DFT results

(0001) surface of β-Si3N4 with 6.0 OH and 6.0 NH groups per square nanometre, reaction O-[C3H9Si]* + Ru(EtCp)2 → O-Ru(EtCp)* + [C3H9Si]EtCp (Ru(EtCp)2 = bis(ethylcyclopentadienyl)ruthenium) at a full inhibitor layer of (dimethylamino)trimethylsilane (bound by SiMe3(NMe2) + H* → SiC3H9* + C2H7N; 2.0 per nm²), less one molecule per cell,, in-plane cell area 1.50 nm², pressure of the gas 10 Pa; transition-state theory on r2SCAN+rVV10 (remark: not checked against measurements; from a constrained structure, not a true saddle; the final products' energy is unknown; the slab has a lower form; with estimated vibrations); log10(r_net / s⁻¹) per site at 150 °C, competing reactions neglected: -57.7; log10(r_net / s⁻¹) per site at 250 °C, competing reactions neglected: -46.9; log10(r_net / s⁻¹) per site at 350 °C, competing reactions neglected: -39.6
amorphous TiO2 surface with an OH density of 4.1 nm⁻², reaction O-H* + Ti(NMe2)4 → O-Ti(NMe2)3* + HNMe2 (Ti(NMe2)4 = tetrakis(dimethylamido)titanium) at a full inhibitor layer of bis(dimethylamino)dimethylsilane (bound by SiMe2(NMe2)2 + H* → SiC4H12N* + C2H7N; 2.0 per nm²), in-plane cell area 1.46 nm², pressure of the gas 10 Pa; transition-state theory on HSE06-D3(BJ)//r2SCAN+rVV10 (remark: not checked against measurements; one patch of a glass that a learned potential made; with estimated vibrations); log10(r_net / s⁻¹) per site at 150 °C, competing reactions neglected: -2.8; log10(r_net / s⁻¹) per site at 250 °C, competing reactions neglected: -3.4; log10(r_net / s⁻¹) per site at 350 °C, competing reactions neglected: -3.8
α-cristobalite SiO2(101) with 4.9 single silanols per nm², reaction O-H* + MoO2Cl2 → O-MoO2Cl* + HCl at a full inhibitor layer of (dimethylamino)trimethylsilane (bound by SiMe3(NMe2) + H* → SiC3H9* + C2H7N; 2.5 per nm²), less one molecule per cell,, 1.63 nm² cell, gas at 10 Pa; transition-state theory on HSE06-D3(BJ)//r2SCAN+rVV10 (remark: not checked against measurements; with estimated vibrations); log10(r_net / s⁻¹) per site at 250 °C, competing reactions neglected: -0.9; log10(r_net / s⁻¹) per site at 400 °C, competing reactions neglected: -0.9; log10(r_net / s⁻¹) per site at 550 °C, competing reactions neglected: -0.9
bare (110) face of tungsten, reaction Hf(NMe2)4 → C8H23HfN4* + H* (by C-H scission; Hf(NMe2)4 = tetrakis(dimethylamido)hafnium) at a full inhibitor layer of isopropanol (bound by iPrOH → C3H7O* + ½ H2; 4.0 per nm²), less one molecule per cell,, in-plane cell area 1.48 nm², pressure of the gas 10 Pa; transition-state theory on r2SCAN+rVV10 (remark: not checked against measurements; assumes that the H is carried off; from a constrained structure, not a true saddle; with estimated vibrations); log10(r_net / s⁻¹) per site at 150 °C, competing reactions neglected: -7.8; log10(r_net / s⁻¹) per site at 250 °C, competing reactions neglected: -7.7; log10(r_net / s⁻¹) per site at 350 °C, competing reactions neglected: -7.5
bare (111) face of copper, reaction Co(CO)3(NO) → Co(CO)3* + NO*, in-plane cell area 0.88 nm², pressure of the gas 10 Pa; transition-state theory on rev-vdW-DF2//r2SCAN+rVV10 (remark: this method missed its lab check on sticking probabilities; a structure isn't fully relaxed; the product can fall back, so it assumes a further step that takes 1 s; with estimated vibrations); log10(r_net / s⁻¹) per site at 150 °C, competing reactions neglected: -4.1; log10(r_net / s⁻¹) per site at 250 °C, competing reactions neglected: -5.8; log10(r_net / s⁻¹) per site at 350 °C, competing reactions neglected: -7.0; log10(r_net / s⁻¹) per site at 450 °C, competing reactions neglected: -7.7
amorphous HfO2 surface with an OH density of 6.7 nm⁻², reaction [C4H10O3P]H* + Ru(EtCp)2 → [C4H10O3P]Ru(EtCp)* + EtCpH (Ru(EtCp)2 = bis(ethylcyclopentadienyl)ruthenium) at a full inhibitor layer of butylphosphonic acid (bound by BuPO3H2 + OH* → PC4H10O3* + H2O; 3.3 per nm²), in-plane cell area 1.19 nm², pressure of the gas 10 Pa; transition-state theory on rev-vdW-DF2//r2SCAN+rVV10 (remark: not checked against measurements; from a constrained structure, not a true saddle; one patch of a glass that a learned potential made; with estimated vibrations); log10(r_net / s⁻¹) per site at 150 °C, competing reactions neglected: -27.2; log10(r_net / s⁻¹) per site at 250 °C, competing reactions neglected: -22.4; log10(r_net / s⁻¹) per site at 350 °C, competing reactions neglected: -19.1
wurtzite-type CoO(0001) surface with a bridging OH coverage of 5.7 nm⁻² (model of the native oxide of Co), reaction C6H6N* + H2 → aniline + H* at a full inhibitor layer of aniline (bound by aniline + OH* → C6H6N* + H2O; 3.6 per nm²), in-plane cell area 1.40 nm², pressure of the gas 10 Pa; transition-state theory on r2SCAN+rVV10 (remark: this method missed its lab check on layers' densities and losses; includes a rearrangement of the surface; the reference surface relaxed to a lower form; the surface rearranged as it relaxed); log10(r_net / s⁻¹) per site at 150 °C, competing reactions neglected: -5.5; log10(r_net / s⁻¹) per site at 250 °C, competing reactions neglected: -3.0; log10(r_net / s⁻¹) per site at 350 °C, competing reactions neglected: -1.5; log10(r_net / s⁻¹) per site at 450 °C, competing reactions neglected: -0.7
Cu2O(100) with 5.6 bridging OH per nm² (a model of copper's native oxide), reaction Ru(tmm)(CO)3 → Ru(tmm)(CO)2* + CO (Ru(tmm)(CO)3 = tricarbonyl(trimethylenemethane)ruthenium) at a full inhibitor layer of acetic acid (bound by AcOH + OH* → C2H3O2* + H2O; 5.6 per nm²), 1.43 nm² cell, gas at 10 Pa; transition-state theory on HSE06-D3(BJ)//r2SCAN+rVV10 (remark: not checked against measurements; a surface atom is drawn up, over an unknown barrier; from a constrained structure, not a true saddle; its electronic state is in doubt; the final products' energy is unknown; with estimated vibrations); log10(r_net / s⁻¹) per site at 150 °C, competing reactions neglected: -66.2; log10(r_net / s⁻¹) per site at 250 °C, competing reactions neglected: -53.8; log10(r_net / s⁻¹) per site at 350 °C, competing reactions neglected: -45.3
bare (0001) face of ruthenium, reaction Ru(chd)(CO)3 → C9H7O3Ru* + H* (by C-H scission; Ru(chd)(CO)3 = tricarbonyl(1,3-cyclohexadiene)ruthenium) at a full inhibitor layer of ethanol (bound by EtOH → C2H5O* + ½ H2; 5.7 per nm²), in-plane cell area 1.57 nm², pressure of the gas 10 Pa; transition-state theory on r2SCAN+rVV10 (remark: not checked against measurements; an unconfirmed saddle; no path to this product was searched; the inhibitors move aside, over an unknown barrier; with estimated vibrations); log10(r_net / s⁻¹) per site at 150 °C, competing reactions neglected: -18.2; log10(r_net / s⁻¹) per site at 250 °C, competing reactions neglected: -15.5; log10(r_net / s⁻¹) per site at 350 °C, competing reactions neglected: -13.6
hydroxylated monoclinic ZrO2(-111) facet bearing 4.5 bridging OH groups per square nanometer, reaction O-H* + Ru(tmm)(CO)3 → O-Ru(CO)3(tmm·H)* (Ru(tmm)(CO)3 = tricarbonyl(trimethylenemethane)ruthenium) at a full inhibitor layer of butanal (bound by butanal + H* → C4H9O*; 3.0 per nm²), less one molecule per cell,, in-plane cell area 1.33 nm², pressure of the gas 10 Pa; transition-state theory on HSE06-D3(BJ)//r2SCAN+rVV10 (remark: not checked against measurements; from a constrained structure, not a true saddle; the product can fall back, so it assumes a further step that takes 1 s; the true top may be higher; with estimated vibrations); log10(r_net / s⁻¹) per site at 150 °C, competing reactions neglected: -7.0; log10(r_net / s⁻¹) per site at 250 °C, competing reactions neglected: -8.2; log10(r_net / s⁻¹) per site at 350 °C, competing reactions neglected: -9.0
OH/H2O-terminated GaN(0001), with OH on 3/4 and H2O on 1/4 of the topmost Ga atoms, reaction O-H* + SiMe3(NMe2) → O-SiMe3* + HNMe2 (SiMe3(NMe2) = (dimethylamino)trimethylsilane), in-plane cell area 1.05 nm², pressure of the gas 10 Pa; transition-state theory on optB88-vdW//r2SCAN+rVV10 (remark: r2SCAN+rVV10 missed its lab check on sticking probabilities; the polar slab has an unscreened field; the saddle may be that of another motion; the slab has a lower form; with estimated vibrations); log10(r_net / s⁻¹) per site at 150 °C, competing reactions neglected: -13.8; log10(r_net / s⁻¹) per site at 250 °C, competing reactions neglected: -12.1; log10(r_net / s⁻¹) per site at 350 °C, competing reactions neglected: -10.9; log10(r_net / s⁻¹) per site at 450 °C, competing reactions neglected: -10.1
bare (110) face of molybdenum, reaction MoCl5 → MoCl4* + Cl* at a full inhibitor layer of 1-hexyne (bound by BuCCH → C6H9* + ½ H2; 5.9 per nm²), less one molecule per cell,, in-plane cell area 1.54 nm², pressure of the gas 10 Pa; transition-state theory on r2SCAN+rVV10 (remark: not checked against measurements; from a constrained structure, not a true saddle; other bonds change too; the adsorbed precursor is ionized, so this holds only at about one per cell; the inhibitors move aside, over an unknown barrier; the product can fall back, so it assumes a further step that takes 1 s; the rate leaves out the wait in a deeper state, so may be far too fast; the top may be a constrained point on the way into the layer; with estimated vibrations); log10(r_net / s⁻¹) per site at 250 °C, competing reactions neglected: 4.1; log10(r_net / s⁻¹) per site at 400 °C, competing reactions neglected: 1.2; log10(r_net / s⁻¹) per site at 550 °C, competing reactions neglected: -1.6
bare Co(0001), reaction Hf(NMe2)4 → C8H23HfN4* + H* (by C-H scission; Hf(NMe2)4 = tetrakis(dimethylamido)hafnium) at a full inhibitor layer of ethanol (bound by EtOH → C2H5O* + ½ H2; 5.4 per nm²), less one molecule per cell,, 1.47 nm² cell, gas at 10 Pa; transition-state theory on rev-vdW-DF2//r2SCAN+rVV10 (remark: not checked against measurements; assumes that the H is carried off; the reference layer relaxed to a lower form; with estimated vibrations); log10(r_net / s⁻¹) per site at 150 °C, competing reactions neglected: -15.7; log10(r_net / s⁻¹) per site at 250 °C, competing reactions neglected: -13.7; log10(r_net / s⁻¹) per site at 350 °C, competing reactions neglected: -12.3
amorphous Al2O3 with 7.2 OH per nm², reaction Mo(CO)6 → Mo(CO)5* + CO at a full inhibitor layer of bis(dimethylamino)dimethylsilane (bound by SiMe2(NMe2)2 + H* → SiC4H12N* + C2H7N; 1.8 per nm²), 1.11 nm² cell, gas at 10 Pa; transition-state theory on rev-vdW-DF2//r2SCAN+rVV10 (remark: not checked against measurements; one patch of a glass that a learned potential made; the slab has a lower form; with estimated vibrations); log10(r_net / s⁻¹) per site at 150 °C, competing reactions neglected: -15.8; log10(r_net / s⁻¹) per site at 250 °C, competing reactions neglected: -13.0; log10(r_net / s⁻¹) per site at 350 °C, competing reactions neglected: -11.0
H-terminated 4H-SiC(0001) (one H per surface Si atom), reaction Si-H* + SiMe3(NMe2) → Si-SiMe3* + HNMe2 (SiMe3(NMe2) = (dimethylamino)trimethylsilane), in-plane cell area 0.98 nm², pressure of the gas 10 Pa; transition-state theory on ωB97M-V//r2SCAN+rVV10 (remark: r2SCAN+rVV10 missed its lab check on sticking probabilities; on the hexagonally stacked one of this polytype's two terraces); log10(r_net / s⁻¹) per site at 150 °C, competing reactions neglected: -33.4; log10(r_net / s⁻¹) per site at 250 °C, competing reactions neglected: -27.6; log10(r_net / s⁻¹) per site at 350 °C, competing reactions neglected: -23.5; log10(r_net / s⁻¹) per site at 450 °C, competing reactions neglected: -20.6
amorphous Ta2O5 surface with an OH density of 4.7 nm⁻², reaction [C4H9O3P]H* + Ru(EtCp)2 → [C4H9O3P]Ru(EtCp)* + EtCpH (Ru(EtCp)2 = bis(ethylcyclopentadienyl)ruthenium) at a full inhibitor layer of butylphosphonic acid (bound by BuPO3H2 + OH* → PC4H10O3* + H2O; 4.7 per nm²), in-plane cell area 1.27 nm², pressure of the gas 10 Pa; transition-state theory on r2SCAN+rVV10 (remark: not checked against measurements; from a constrained structure, not a true saddle; one patch of a glass that a learned potential made; the final products' energy is unknown; the slab has a lower form; with estimated vibrations); log10(r_net / s⁻¹) per site at 150 °C, competing reactions neglected: -66.2; log10(r_net / s⁻¹) per site at 250 °C, competing reactions neglected: -54.0; log10(r_net / s⁻¹) per site at 350 °C, competing reactions neglected: -45.7
bare TiN(100), reaction HfCl4 → HfCl3* + Cl* at a full inhibitor layer of pyridine (bound by pyridine → C5H4N* + ½ H2; 4.5 per nm²), 1.78 nm² cell, gas at 10 Pa; transition-state theory on rev-vdW-DF2//r2SCAN+rVV10 (remark: not checked against measurements; from a constrained structure, not a true saddle; other bonds change too; the inhibitors move aside, over an unknown barrier; the product can fall back, so it assumes a further step that takes 1 s; the top may be a constrained point on the way into the layer; with estimated vibrations); log10(r_net / s⁻¹) per site at 150 °C, competing reactions neglected: -19.4; log10(r_net / s⁻¹) per site at 250 °C, competing reactions neglected: -16.9; log10(r_net / s⁻¹) per site at 350 °C, competing reactions neglected: -16.3